Computed values

crystal	symmetry	system	method	remark	surface energy [J/m²]
SrBi₂Te₄(0001)	R3̄m	-	r2SCAN+rVV10	-	0.15
K₂Mo₃O₁₀(201)	C2/c	-	r2SCAN	-	0.32
Sr4Hf3SnO12	P-1	(11-2) surface	r2SCAN	perhaps lowered by a distortion	1.43
shortite Na₂Ca₂(CO₃)₃(102)	-	-	r2SCAN+rVV10	-	0.77
ScMgNi(112̄1)	P6̄2m	spin-restricted	r2SCAN	-	1.19
Y4Ga2O	I4/mmm	(103) surface	r2SCAN	-	1.14
In₃AsSe₆(001)	P1̄	-	r2SCAN+rVV10	-	0.17
ferroelectric orthorhombic HfO₂(111)	-	-	r2SCAN+rVV10	may be polar	1.91
CdBeSe₂(102)	I4̄2d	-	r2SCAN	-	0.42
BaAu4Zn6	P-6m2	(10-11) surface	r2SCAN	-	0.83
PtZnBi(100)	F4̄3m	-	r2SCAN	-	0.82
PrSn3	Pm-3m	(211) surface	r2SCAN+rVV10	-	0.75
ZnAu2O4	I41/amd	(001) surface	PBEsol	-	0.38
Sb₃TeS₆(101)	P2₁/m	-	r2SCAN+rVV10	-	0.27
CuSn₂As₃(131̄)	Cc	-	RPBE	-	0.43
La₂Ni₄GeSb₃(102)	P4̄m2	spin-restricted	r2SCAN	-	1.06
Gd₂CoGa₄Ge₂(114)	I4/mmm	-	r2SCAN	-	1.19
LaAgSb₂(103)	P4/nmm	-	r2SCAN	-	0.77
ZnIn2PbP4	I-42m	(110) surface	r2SCAN	-	0.71
D03 Ta₃W(110)	Fm3̄m	-	r2SCAN+rVV10	-	3.11
CaFe₄Al₈(101)	I4/mmm	-	r2SCAN	-	1.70
zincblende AlSb(210)	-	-	r2SCAN+rVV10	-	0.98
Ca15PbGe16O48	Cm	(22-1) surface	r2SCAN	-	1.30
Ag2CdSiSe3S	Cm	(111) surface	r2SCAN+rVV10	-	0.50
C15 HfFe₂(331)	-	-	r2SCAN	-	2.75
In₁₀Sn₆S₂₁(001)	P1	-	r2SCAN	-	0.27
BiSc₃S₆(001)	Pnma	-	r2SCAN	perhaps lowered by a distortion	0.57
Zr₅N₂(311)	C2/c	-	r2SCAN+rVV10	-	2.34
Hf₂Zr₃N₄(103̄)	C2/m	-	r2SCAN	-	1.67
ScAl₂CON(101̄1)	P6₃mc	-	r2SCAN	may be polar	2.43
Sr₃Au₄Al₄(110)	I4̄3m	-	r2SCAN	perhaps lowered by a distortion	0.89
Ti3Tc2Pd	P-3m1	(11-20) surface	r2SCAN	-	2.54